Calculated properties

DFT-r2SCAN run on cubic molybdenum (space group Im-3m), hydrostatic tensile loading (remark: past the first instability in r2SCAN) finished: engineering volume strain εV at a direction-averaged linear strain of 6% = 19.1 %, engineering volume strain εV at a direction-averaged linear strain of 8% = 26.0 %, engineering volume strain εV at a direction-averaged linear strain of 10% = 33.1 %, engineering volume strain εV at a direction-averaged linear strain of 12% = 40.5 %, engineering volume strain εV at a direction-averaged linear strain of 14% = 48.2 %, engineering volume strain εV at a direction-averaged linear strain of 16% = 56.1 %